Calculated properties

Ni(N,N,N',N'-tetramethylethylenediamine)Cl₂* + Al(CH₃)₂* → Ni(N,N,N',N'-tetramethylethylenediamine)Cl* + Al(CH₃)₂Cl* on Al-terminated Ni₂Al₃(10-11), tmeda: tetramethylethylenediamine
functional: harmonic transition-state theory on rev-vdW-DF2
remark: this method missed its lab check on barriers; a lower path, on which other bonds change too, may exist; a much lower path may exist
log10 of the forward rate constant in s⁻¹ (200 °C, per site at unit coverages): -1.2
log10 of the forward rate constant in s⁻¹ (300 °C, per site at unit coverages): 1.3
log10 of the forward rate constant in s⁻¹ (400 °C, per site at unit coverages): 3.0
log10 of the backward rate constant in s⁻¹ (300 °C, per site at unit coverages): -3.2

reaction H₂O* → OH* + H* on Rh(211) precovered with 1.7 hfac per nm², 1.78 nm² cell, hfac: hexafluoroacetylacetonate
functional: harmonic transition-state theory on RPBE//rev-vdW-DF2
remark: the layer rearranges into a lower form than its reference; the layer has a lower arrangement that the search missed; counts from the reactant's rearranged layer; the search may have missed a lower arrangement of the layer
log10 of the forward rate constant in s⁻¹ (200 °C): 3.2
log10 of the forward rate constant in s⁻¹ (300 °C): 5.0
log10 of the forward rate constant in s⁻¹ (400 °C): 6.2

reaction Ru(dmbd)(CO)3* + O* → Ru(dmbd)(CO)2* + CO2* on Ru(10-15), dmbd: 2,3-dimethylbutadiene
functional: harmonic transition-state theory on rev-vdW-DF2
remark: this method missed its lab check on barriers; the barrier may be far too high, as the path may not begin at the reactant's lowest pose; only an estimate, as no saddle converged
log10 of the forward rate constant in s⁻¹ (200 °C, per site at unit coverages): -1.2
log10 of the forward rate constant in s⁻¹ (300 °C, per site at unit coverages): 1.3
log10 of the forward rate constant in s⁻¹ (400 °C, per site at unit coverages): 3.2

elementary step HCOOH* → COOH* + H* on CH₂CHCH₂-covered Mo(110) with 2.7 preadsorbed CH₂CHCH₂ per nm², 1.12 nm² surface supercell
functional: harmonic transition-state theory on rev-vdW-DF2
remark: this method missed its lab check on clean surfaces' barriers; the barrier may be far too high, as the path may not begin at the reactant's lowest pose
log10 of the forward rate constant in s⁻¹ (200 °C): 10.6
log10 of the forward rate constant in s⁻¹ (300 °C): 11.1
log10 of the forward rate constant in s⁻¹ (400 °C): 11.5

reaction Cu(hfac)2* → Cu(CF3C(O)CC(CF3)O)(hfac)* + H* on Al/Cu-terminated θ-CuAl2(101), hfac: hexafluoroacetylacetonate
functional: harmonic transition-state theory on RPBE//rev-vdW-DF2
remark: a bond is so stretched that an adsorbate may be little more than its pieces; the surface itself rearranges; the barrier may be far too high, as the path may not begin at the reactant's lowest pose; it probably has a faster way to split
log10 of the forward rate constant in s⁻¹ (200 °C): -2.9
log10 of the forward rate constant in s⁻¹ (300 °C): -0.2
log10 of the forward rate constant in s⁻¹ (400 °C): 1.8

chlorine transfer from SiBr₃Cl* to the Sc/Si-terminated ScSi(010) surface (c < a < b axis convention) to give SiBr₃* and Cl*
functional: harmonic transition-state theory on rev-vdW-DF2
remark: this method missed its lab check on barriers; the path may rise further; it probably has a faster way to split; only an estimate, as no saddle converged; further bonds break past the saddle
log10 of the forward rate constant in s⁻¹ (200 °C): 12.2
log10 of the forward rate constant in s⁻¹ (300 °C): 12.2
log10 of the forward rate constant in s⁻¹ (400 °C): 12.2
log10 of the backward rate constant in s⁻¹ (300 °C, per site at unit coverages): 0.9
log10 of the reaction probability per collision from the gas (300 °C): 0.0

the reaction CH3CCH* → CH3CC* + H* on Al/Cu-terminated η2-CuAl(001) (axes b < c < a)
functional: harmonic transition-state theory on RPBE//rev-vdW-DF2
log10 of the forward rate constant in s⁻¹ (200 °C): -5.1
log10 of the forward rate constant in s⁻¹ (300 °C): -1.9
log10 of the forward rate constant in s⁻¹ (400 °C): 0.3
log10 of the backward rate constant in s⁻¹ (300 °C, per site at unit coverages): 2.9
log10 of the reaction probability per collision from the gas (300 °C): -7.6

reaction MoI₄(a) + H(a) → MoI₃(a) + HI(a) on Si-terminated (112) tetragonal MoSi₂ precovered to 7.3 H per nm², 1.24 nm² surface supercell
functional: harmonic transition-state theory on rev-vdW-DF2
remark: this method missed its lab check on clean surfaces' barriers; the surface itself rearranges; the layer rearranges into a higher form than its reference, and a lower one may exist; it may split as it lands; only an estimate, as no saddle converged; may be too fast, as any rise to the separated fragments isn't counted
log10 of the forward rate constant in s⁻¹ (200 °C, per site at unit coverages): -8.7
log10 of the forward rate constant in s⁻¹ (300 °C, per site at unit coverages): -5.0
log10 of the forward rate constant in s⁻¹ (400 °C, per site at unit coverages): -2.3